Simulation summary

Task: estimate the hybrid DFT (HSE06) result for Al3 In1 P3 Sb1 (Pmm2, #25) (+3% biaxial strain in the (001) plane).
Answer: theoretical smallest direct gap 1.599 eV, E_strain 14.30 meV atom⁻¹ and direction-averaged in-plane stress σip (positive for tension) 3.127 GPa